{"compound": "Mg3Hg3Se4Te2", "space_group": "P3m1", "method": "DFT-PBEsol", "elastic constant C44 [GPa]": 11.46, "Poisson's ratio (Hill average)": 0.365, "longitudinal speed of sound in a polycrystal [km/s]": 3.274, "transverse speed of sound in a polycrystal [km/s]": 1.511, "elastic Debye temperature [K]": 163.8}
{"compound": "MgTiBr₆", "space_group": "R-3, rhombohedral", "method": "WC", "hole mass (harmonic mean over directions) [m_e]": 0.578, "shear modulus (Hill average) [GPa]": 18.81, "Young's modulus (Hill average) [GPa]": 46.66, "elastic constant C11 [GPa]": 51.06, "elastic constant C12 [GPa]": 14.44}